crystal  symmetry  system  functional  result
monoclinic W-Al compound W5Al  #12  -  r²SCAN  density of states within about 0.4 eV of the Fermi level 0.495 states/eV per atom; shear modulus (Hill average) 130.4 GPa; Young's modulus (Hill average) 336.9 GPa; Poisson's ratio (Hill average) 0.292; longitudinal speed of sound in a polycrystal 5.157 km/s; transverse speed of sound in a polycrystal 2.797 km/s
tetragonal Ti-Pd compound TiPd3  #139  Cd at the Pd position (site 2 of 2), site fraction 1/24  r²SCAN+rVV10  density of states within about 0.4 eV of the Fermi level 0.486 states/eV per atom